Calculated properties

At the DFT (PBE) level, sodium iron oxide (NaFe<sub>2</sub>O<sub>3</sub>) (space group P-3m1) (-0.75% uniaxial strain along [1-100]) (remark: not the ground state) shows a largest atomic spin magnetic moment of 3.635 Bohr magnetons, a strain energy of 0.320 meV atom⁻¹ and a tension-positive uniaxial stress of -1.311 GPa.